{"compound": "rhombohedral LaAlO3", "system": "H_{i}-Hf_{Al} complex, lowest-energy structure taken separately for each charge", "method": "r²SCAN", "remark": "rough, as the host's stress is far from linear; not checked against measurements", "P_min (q = 0), lowest principal value of the elastic dipole tensor Pij (P > 0 for expansion) [eV]": 14.6, "second-largest principal component of the elastic dipole tensor for charge state 0 (positive if the defect expands the lattice) [eV]": 23.8, "P1 in the 0 charge state (elastic dipole principal values ordered P1 ≥ P2 ≥ P3, positive for dilatation of the crystal) [eV]": 36.6}
{"compound": "4H-SiC", "system": "Mg_{Si}-B_{Si} complex, lowest-energy structure taken separately for each charge", "method": "r²SCAN", "remark": "not checked against measurements", "minimum principal component of the elastic dipole tensor, charge state -2, Fermi level at the valence band maximum (positive for expansion) [eV]": -2.6, "elastic dipole P_mid (intermediate eigenvalue, positive for outward expansion of the crystal), charge -2, EF = VBM [eV]": 0.0, "maximum eigenvalue of the elastic dipole tensor Pij for q = -2 and EF = E_VBM (positive = expansive) [eV]": 8.2}
{"compound": "sapphire (Al2O3)", "system": "H_{i}-Zn_{Al} complex, lowest-energy structure taken separately for each charge", "method": "HSE", "remark": "the supercell may bias an open shell's anisotropy; not checked against measurements", "minimum principal component of the elastic dipole tensor, charge state +2, Fermi level at the valence band maximum (positive for expansion) [eV]": 12.1, "elastic dipole P_mid (intermediate eigenvalue, positive for outward expansion of the crystal), charge +2, EF = VBM [eV]": 14.3, "maximum eigenvalue of the elastic dipole tensor Pij for q = +2 and EF = E_VBM (positive = expansive) [eV]": 26.3}
{"compound": "monoclinic HfO2", "space_group": "P21/c", "system": "Sn on Hf's site next to interstitial N, in its lowest form at each charge", "method": "HSE", "remark": "not checked against measurements", "minimum principal component of the elastic dipole tensor, charge state -1, Fermi level at the valence band maximum (positive for expansion) [eV]": -0.7, "elastic dipole P_mid (intermediate eigenvalue, positive for outward expansion of the crystal), charge -1, EF = VBM [eV]": 6.8, "maximum eigenvalue of the elastic dipole tensor Pij for q = -1 and EF = E_VBM (positive = expansive) [eV]": 10.7}
{"compound": "sinoite (Si2N2O)", "system": "O_{N}-B_{Si} complex, lowest-energy structure taken separately for each charge", "method": "r²SCAN", "remark": "not checked against measurements", "P_min (q = 0), lowest principal value of the elastic dipole tensor Pij (P > 0 for expansion) [eV]": -13.5, "second-largest principal component of the elastic dipole tensor for charge state 0 (positive if the defect expands the lattice) [eV]": -6.4, "P1 in the 0 charge state (elastic dipole principal values ordered P1 ≥ P2 ≥ P3, positive for dilatation of the crystal) [eV]": 2.5}
{"compound": "Si-I", "system": "S_{Si}-Bi_{Si} complex, lowest-energy structure taken separately for each charge", "method": "HSE", "minimum principal component of the elastic dipole tensor, charge state +1, Fermi level at the valence band maximum (positive for expansion) [eV]": 3.6, "elastic dipole P_mid (intermediate eigenvalue, positive for outward expansion of the crystal), charge +1, EF = VBM [eV]": 3.6, "maximum eigenvalue of the elastic dipole tensor Pij for q = +1 and EF = E_VBM (positive = expansive) [eV]": 16.2}
{"compound": "monoclinic ZrO2", "space_group": "#14", "system": "Nb_{Zr}-F_{O} complex, lowest-energy structure taken separately for each charge", "method": "HSE", "remark": "the supercell may bias an open shell's anisotropy; not checked against measurements", "P_min (q = 0), lowest principal value of the elastic dipole tensor Pij (P > 0 for expansion) [eV]": -1.4, "second-largest principal component of the elastic dipole tensor for charge state 0 (positive if the defect expands the lattice) [eV]": 0.8, "P1 in the 0 charge state (elastic dipole principal values ordered P1 ≥ P2 ≥ P3, positive for dilatation of the crystal) [eV]": 3.4}
{"compound": "hexagonal GaN", "system": "Mg_{Ga}-Cd_{Ga} complex, lowest-energy structure taken separately for each charge", "method": "r²SCAN", "remark": "not checked against measurements", "minimum principal component of the elastic dipole tensor, charge state -1, Fermi level at the valence band maximum (positive for expansion) [eV]": 10.5, "elastic dipole P_mid (intermediate eigenvalue, positive for outward expansion of the crystal), charge -1, EF = VBM [eV]": 15.0, "maximum eigenvalue of the elastic dipole tensor Pij for q = -1 and EF = E_VBM (positive = expansive) [eV]": 15.8}
{"compound": "quartz (SiO2)", "space_group": "#154", "system": "Ge_{Si}-C_{O} complex, lowest-energy structure taken separately for each charge", "method": "HSE", "remark": "the supercell may bias an open shell's anisotropy; not checked against measurements", "minimum principal component of the elastic dipole tensor, charge state -1, Fermi level at the valence band maximum (positive for expansion) [eV]": -0.5, "elastic dipole P_mid (intermediate eigenvalue, positive for outward expansion of the crystal), charge -1, EF = VBM [eV]": 1.3, "maximum eigenvalue of the elastic dipole tensor Pij for q = -1 and EF = E_VBM (positive = expansive) [eV]": 6.3}